orthorhombic Mg-Pd-Al compound Mg2Pd2Al (Immm) / HSEsol / electronic DOS in a window of about ±0.2 eV centered on the Fermi energy: 0.328 states/eV per atom
AgSi (P21/m), on the lattice of MgSi / DFT (PBEsol) / electronic DOS in a window of about ±0.2 eV centered on the Fermi energy: 0.253 states/eV per atom / mean carrier speed at the Fermi energy: 8.455 10⁵ m/s / direction-averaged ω_p: 5.243 eV / bulk resistivity × MFP, directional mean: 16.91 10⁻¹⁶ Ω m²
Pb4MgSe4Te (Imm2), on the lattice of Hg4MgSe4Te / r2SCAN meta-GGA / electronic DOS in a window of about ±0.2 eV centered on the Fermi energy: 0.072 states/eV per atom
PtLi3 (Pmmm) / DFT-LDA / electronic DOS in a window of about ±0.2 eV centered on the Fermi energy: 0.318 states/eV per atom / mean carrier speed at the Fermi energy: 6.597 10⁵ m/s
ZnRuGa (Pmmm), on the lattice of MgRuGa / LDA (VWN) / electronic DOS in a window of about ±0.2 eV centered on the Fermi energy: 0.524 states/eV per atom / mean carrier speed at the Fermi energy: 5.361 10⁵ m/s
hexagonal Hf3N (hafnium nitride) (P6_322) / DFT-LDA / electronic DOS in a window of about ±0.2 eV centered on the Fermi energy: 0.470 states/eV per atom
orthorhombic Sr2AgAuCu2Si4 (C222) / DFT (PBEsol) / electronic DOS in a window of about ±0.2 eV centered on the Fermi energy: 0.308 states/eV per atom
monoclinic W-Cu-Al compound W3CuAl2 (P2/m) / DFT (PBEsol) / electronic DOS in a window of about ±0.2 eV centered on the Fermi energy: 0.497 states/eV per atom / direction-averaged ω_p: 5.522 eV / bulk resistivity × MFP, directional mean: 10.10 10⁻¹⁶ Ω m²